First-principles data

r²SCAN+DMFT at 600 K with a fixed double counting, paramagnetic, with an assumed rate for phonons run on B27 FeB finished: Seebeck coefficient S at T = 600 K from dynamical mean-field theory = 22.9 μV/K